First-principles data

Cd3F3H4O5Tl (P1), (1-10) face / r2SCAN+rVV10 / specific surface energy: 0.67 J/m^2
S7TiV2 (P-1) / r2SCAN+rVV10 / mass density: 3.37 g/cm³ / energy above the lowest-energy combination of other phases: 28 meV atom⁻¹ / E_coh: 4.71 eV per atom / density of states at the Fermi energy: 0.14 per eV per atom